At the r²SCAN+rVV10 on rev-vdW-DF2 geometries level, an ordered monolayer of the carboxylic acid C13H26O2 (R-COOH → RCOO* + ½ H2, R = dodecyl) on bare W(110) (3.54 molecules per nm², 1 per cell) (remark: not checked against measurements) shows a WF of the uncoated surface of 5.02 eV.
At the r2SCAN level, Cl at the interface of a Σ13 (431)[1̄11] symmetric tilt bicrystal of fcc Cu (solute coverage 1.02 atoms/nm²) (remark: this method missed its lab check) shows a strongest-binding-site segregation energy, relative to the most stable site in bulk Cu (negative if bound) of -1.25 eV.
At the ωB97X-D3(BJ) level, the saddle point for the gas-phase MoO₂I₂ + SiH(CH₃)₃ → MoH(O)₂I + SiI(CH₃)₃ ligand-exchange reaction (singlet-state reaction) shows a Mo-I distance (breaking bond) of 2.77 Å, a Mayer bond order of the breaking Mo–I bond of 0.78, a Si-H distance (breaking bond) of 1.74 Å, a Mayer bond order of the breaking Si–H bond of 0.33, an incipient Mo–H bond distance of 1.75 Å and a Mayer bond order of the forming Mo-H bond of 0.53.
According to ωB97X-D3(BJ), gaseous Ga(OAc)2⁻ (singlet, rearranged, anion of: bis(acetato)gallium) has a ZPE correction of 2.764 eV.
At the transition-state theory on HSE06-D3(BJ)//r²SCAN+rVV10 level, the reaction Ru(tmm)(CO)3 → Ru(tmm)(CO)2* + CO (Ru(tmm)(CO)3 = tricarbonyl(trimethylenemethane)ruthenium) at a full inhibitor layer of (dimethylamino)dimethyl(octyl)silane (bound by SiMe2(nOct)(NMe2) + H* → SiC10H23* + C2H7N; 0.7 per nm²) on methylated amorphous SiO₂ with 2.8 × 10¹⁴ Si-CH₃/cm² and 1.4 × 10¹⁴ OH/cm² (SiOCH model) (1.45 nm² slab cell, gas phase at 10 Pa) (remark: not checked against measurements; one patch of a glass that a learned potential made; the slab may have a lower form; with estimated vibrations) shows a k_B T² d ln k/dT for the reaction from the adsorbed state at 250 °C of 1.97 eV, a log10 of the first-order rate constant for reaction of the adsorbed species, in s⁻¹, at 250 °C of -5.9, a base-10 logarithm of the reverse rate coefficient in s⁻¹ at 250 °C of 9.4, an Arrhenius activation energy for desorption of the gaseous product at 250 °C of 0.20 eV, a lg(k_des/s⁻¹) for gaseous product desorption, T = 250 °C of 12.1 and a log10 of the fraction of impinging molecules that react at 250 °C of -19.0.
According to harmonic transition-state theory on r²SCAN+rVV10//rev-vdW-DF2, the reaction Ta(N(CH3)2)2(NH)* → Ta(HN(CH3)2)(N(CH3)2)N* on N-terminated ε-TaN(10-11) (remark: the same calculation in rev-vdW-DF2 missed its lab check on barriers) has a lg(k_fwd/s⁻¹) at 200 °C of -4.5, a lg(k_fwd/s⁻¹) at 300 °C of -1.4, a lg(k_fwd/s⁻¹) at 400 °C of 0.8 and a log10 of the reverse rate coefficient in s⁻¹ at 300 °C of 4.7.
At the HSE06 ΔSCF level, an O atom (bonded to 1 Sn at 1.92 Å and 2 In at 2.15 to 2.18 Å; bonded to the added Sn; 1.1 Å into the amorphous InGaZnO4 from the interface) at Sn on Ga's site with added H (charge +2; 3.1 Å into the amorphous InGaZnO4 from the interface) in a stack of amorphous InGaZnO₄ with an amorphous SiO₂ overlayer (remark: atoms' shifts narrowly missed their lab check; one small model of the interface) shows an E_B(O 1s, with defect) − E_B(O 1s, same atom without defect) of 1.04 eV.
At the r²SCAN-D4//ωB97X-D3(BJ) level, the gas-phase dissociative ionization e⁻ + SnMe3(OH) → SnMe3 + OH⁺ + 2 e⁻ (remark: not checked against measurements) shows a thermochemical onset at 0 K of 16.93 eV.
At the r²SCAN on r²SCAN+rVV10 geometries level, an S atom (in OS; bonded to O, and to 2 Ru of the surface) of reacted SOCl2 (split into OS (on Al and Ru) and 2 × Cl (on Al and Ru)) on bare RuAl(110) surface (coverage 1.00 × 10¹⁴ cm⁻²) (remark: other products may be lower) shows a Q_Bader of S (ground state) of 0.18 e, a net Bader charge of the core-ionized sulfur atom, core-hole charge included of -0.01 e and an adsorbate Bader electron gain in the core-hole state (overstates charge transfer) of 1.03.
At the PBEsol ΔSCF on r²SCAN+rVV10 geometries level, a Cl atom (bonded to Si of the surface; one of 2 alike) of reacted SOCl2 (split into OS (on Ni and Si) and 2 × Cl (on Si)) on pristine NiSi(010) in the Pnma setting with b as the smallest lattice parameter (coverage 0.89 × 10¹⁴ cm⁻²) (remark: not checked against measurements; the thin slab distorts; the surface is metastable, as it has a lower form; other products may be lower) shows a BE(Cl 2p3/2) + Φ(adsorbate-free surface) − BE(Cl 2p3/2, Cl bonded to S in SOCl₂ gas) of -3.22 eV.
According to r²SCAN-D4/SMD//B3LYP-D4, the aqueous cleavage of the Si-H bond of Si(OSiH3)(SiH3)2-H (a cluster model of silicon's native oxide) by F⁻ (associative pathway, 3 additional explicit waters, etchant concentration 1 mol/L) (remark: this method missed its lab check) has a ΔG(separated reactants → reactant complex) at 25 °C of 20.8 kJ/mol, a ΔG of the adduct intermediate with respect to the separate reactants at 25 °C of 26.8 kJ/mol, a ΔG_TS2 (Si-H breaking + H transfer, T = 25 °C, relative to the free reactants) of 70.0 kJ/mol and a Gibbs free energy of the product complex relative to the separated reactants at 25 °C of -47.8 kJ/mol.
At the r²SCAN+rVV10//rev-vdW-DF2 level, AlCl2F adsorbed on Al/Ir-terminated IrAl(110) (remark: the same calculation in rev-vdW-DF2 missed its lab check on binding energies) shows a ΔG_ads (harmonic approximation, 200 °C, 10 Pa) of -1.16 eV, a ΔG_ads (harmonic approximation, 300 °C, 10 Pa) of -0.90 eV and a ΔG_ads (harmonic approximation, 400 °C, 10 Pa) of -0.63 eV.
At the rev-vdW-DF2 with HSE06 band edges level, a Hᵢ center in bixbyite Dy₂O₃ (atoms exchanged with reservoirs of the pure elements) (remark: a lower state may be missing; the guest's 4f shell is frozen; not checked against measurements) shows a formation energy (E_F = E_g/2) of 0.16 eV and a q minimizing the formation energy E_f(q) at E_F = E_g/2 above the VBM of 1 e.
At the RPBE//rev-vdW-DF2 level, the reaction Al(CH3)(Cp)* → Al(CH3)* + (Cp)* on Al/Sc-terminated Al3Sc(111) (remark: this method puts whole depositions too far uphill) shows a reaction energy for separately adsorbed reactants and products of -0.93 eV.
At the r²SCAN+rVV10//rev-vdW-DF2 level, dissociation of adsorbed SiF₂I₂ into adsorbed SiFI₂ and an adsorbed F atom on Si-terminated PtSi(011) (axes b < a < c) (remark: not checked against measurements) shows a reaction energy for separately adsorbed reactants and products of -1.55 eV.
According to r²SCAN ΔSCF on HSE06 geometries, an N atom (bonded to 3 Si at 1.75 to 1.79 Å; 1.8 Å from the defect's centre; 1.3 Å into the amorphous Si3N4 from the interface) at a Si dangling bond (backed by three N) (charge 0; spin moment 1 μB; 2.4 Å into the amorphous Si3N4 from the interface) in a stack of SiO₂/Si₃N₄ interface model 2 (remark: atoms' shifts narrowly missed their lab check; one small model of the interface; the mean of any spin-split line) has a N 1s binding energy shift relative to the average inside the defect-free amorphous Si₃N₄ of 0.31 eV.
At the HSE06 on r²SCAN geometries level, an O atom (neighbours Zn at 2.07 Å (which has 4 O), In at 2.13 Å (5 O), In at 2.14 Å (5 O), In at 2.14 Å (5 O); 2.26 Å from the defect) at an O vacancy (charge +2; the missing O was bonded to 4 In; nearest metals In at 2.3 Å, In at 2.3 Å, In at 2.3 Å, In at 2.5 Å and In at 3.3 Å) in amorphous indium zinc oxide with an atomic In:Zn ratio of 1:1 (remark: such values missed their lab check; a learned potential made the glass; the structure isn't a minimum in HSE06; includes a lasting rearrangement of the glass; the sign means little, as η is near 1) shows a NQCC C_Q for ¹⁷O of 2.02 MHz and an electric field gradient asymmetry parameter of 0.86.
At the r²SCAN on r²SCAN+rVV10 geometries level, the adsorbed product of the step Ru(dmbd)(CO)3 → Ru(dmbd)(CO)2* + CO* (dmbd = 2,3-dimethylbutadiene) on bare Al(111) (coverage 0.91 per nm²) (remark: the product may have lower forms) shows an adsorbate-modified work function of 3.51 eV.
At the rev-vdW-DF2 level, C on S's site in free-standing monolayer SnS (puckered) (remark: its spin or shape changed in this method; such values missed their lab check) shows a transition level ε(+/0) measured from the VBM of 0.03 eV, a transition level ε(+/0) measured down from the CBM of 1.48 eV and a CTL (+1/0) w.r.t. vacuum of -4.77 eV.
At the HSE06 ΔSCF on r²SCAN+rVV10 geometries level, a C atom (in C6H18HfN3; bonded to 3 H and N; one of 6 alike) of the adsorbed product of the step O-H* + Hf(NMe2)4 → O-Hf(NMe2)3* + HNMe2 on (111) facet of MgO, hydroxylated to 13.1 bridging OH per nm² (coverage 1.09 × 10¹⁴ cm⁻²) (remark: not checked against measurements; the product may have lower forms) shows a C 1s XPS peak shift in binding energy, with C bonded to 3 H and one N in vapor-phase Hf(NMe2)4 set to zero of -2.78 eV.
According to rev-vdW-DF2, CHC on N/Ru(0001) at an N precoverage of 3.9 atoms/nm² (surface cell area 1.02 nm²) (remark: the layer rearranges into a higher form than its reference, and a lower one may exist; the search may have missed a lower arrangement of the layer) has a net Bader charge of the adsorbate of -0.68 e, an adsorption-induced work function shift Δφ of -0.20 eV and a highest unscaled harmonic adsorbate frequency ω_max of 3052 cm⁻¹.
At the PBEsol level, the CsCl-type NiAl(110)/6.9 S atoms per nm²/CsCl-type NiAl(110) junction (bottom-up layer sequence, 0° between close-packed rows) (remark: the same calculation in r2SCAN missed its lab check; an idealized interface) shows a separation energy per unit area at the weakest plane of 1.38 J/m².
At the HSE06 (partly with r²SCAN force constants) + T-matrix and Boltzmann transport level, a Sn(In) center in zinc-blende InAs (+1 charge state, excluding phonon scattering by free carriers) (remark: the same calculation in r2SCAN missed its lab check on dopants that give free carriers; the defect's scattering is probably a little low) shows a κ_ph (T = 300 K, n_def = 1 × 10¹⁷ cm⁻³) of 27.3 W/m-K, a lattice thermal conductivity at 300 K for a defect concentration of 1 × 10¹⁸ cm⁻³ of 27.2 W/m-K, a phonon contribution to the thermal conductivity at 300 K with 1 × 10¹⁹ defects per cm³ of 27.0 W/m-K, a κ_L at 300 K with 1 × 10²⁰ defects/cm³ of 25.3 W/m-K and a lattice thermal conductivity at 300 K for a defect concentration of 1 × 10²¹ cm⁻³ of 18.5 W/m-K.
At the RPBE + dilute-defect thermodynamics level, Al vacancy in Ni5Al3 (space group Cmmm) (the 4j Al site, with the a axis shorter than b) (remark: not checked against measurements) shows an effective defect formation energy in the stoichiometric compound at low temperature of 1.77 eV.